Computed values

| crystal | symmetry | system | theory | remark | result |
|---|---|---|---|---|---|
| AlGaZnSc | Pmmm | - | r2SCAN+rVV10 | - | density of states within about 0.4 eV of the Fermi level 0.290 states/eV per atom |
| B₄P₂AsSb | Cm | S substituting for As (S_As), substituted fraction x = 1/4 | TASK | - | computed widest gap near the Fermi level 0.464 eV; computed gap between filled and empty levels 0.000 eV |
| AgGa7 | Fm-3m | neutral Ga interstitial, 32-atom cell, Ag-rich | DFT-PBEsol | doubtful: the cell, or its vacuum, may be too small for this result | formation energy 0.75 eV |
| Pt₂GeSi (010) | Pmc2₁ | 12.0 Å thick film | DFT-r2SCAN | - | surface energy 1.88 J/m2 |
| ZnPb₃STe₃ | Amm2 | - | DFT-HSE06 | - | computed smallest direct gap 1.238 eV |
| CdZn2STe2 | C222 | - | DFT-HSE06 | - | lattice constant a 4.254 Å; lattice constant b 7.224 Å; lattice constant c 9.711 Å; density 5.903 g/cm³; mean distance to the nearest neighbour 2.607 Å; mean distance from Te to its 4 nearest neighbours 2.748 Å |
| BaRh2GeP | I4mm | - | DFT (LDA) | - | density of states within about 0.2 eV of the Fermi level 0.432 states/eV per atom |
| IrTa (001) | Pmma | 9.6 Å thick film | DFT-r2SCAN | - | density of states within about 0.4 eV of the Fermi level 0.791 states/eV per atom |
| Ni₂SrGe | P6₃/mmc | neutral vacant Sr site (Va_Sr), 32 atoms/cell | PBEsol+DMFT | - | largest lasting moment of a d shell in the paramagnet 0.078 μB; largest instantaneous moment of a d shell 0.972 μB |
| WRhNi6 | I4/mmm | - | DFT-PBEsol | - | magnetic moment 0.11 μB/atom |
| MgTiIrGa | F-43m | (110) surface, 6.6 Å film | r2SCAN+D3(BJ)+SOC | - | work function 4.11 eV |
| β-Mn-type Al₂Mo₃C | - | Mn substituting for Mo (Mn_Mo), substituted fraction x = 1/12 | OFR2 | doubtful: it includes the strain energy of another functional's geometry | substitution energy -0.12 eV |